Computed values

Crystal & Space group & Case & Theory & Electronic density of states near the Fermi level (within about 0.4 eV) [states/eV per atom] \\
\hline
Ti4AlGeC2 & P-6m2, #187 & substitutional arsenic impurity at the germanium site, substitution level 1/4 & r2SCAN & 0.392 \\